Calculations on Sr2ZnCdC4N8 (Amm2) with HSE06 (remark: doubtful: it includes the strain energy of another functional's geometry) yield an energy relative to the composition-weighted average of SrZnC2N4 and SrCdC2N4 in their Cmcm forms of 8.015 meV atom⁻¹.